{"formula": "second transition state in the aqueous cleavage of the Zn-O bond of Zn(OH)(H2O)2-OIn(OH)2(H2O) (a cluster model of an oxide of In, Ga, Zn or Sn, such as IGZO or ITO) by HF", "case": "3 further explicit waters, etchant at 1 mol/L, a path on which the metal first binds the new group; at this point: Zn-O breaks", "xc": "B3LYP-D4/C-PCM", "length of the Zn–O bond to the leaving group [Å]": 3.019, "magnitude of the unstable-mode frequency [cm^-1]": 78}